Computed values

YInGa3Al3N8 (space group #6) by optB88-vdW (remark: doubtful: it includes the strain energy of another functional's geometry) -> In2Ga3Al3N8–Y2Ga3Al3N8 mixing energy (Pm endmembers as reference) 0.796 meV per atom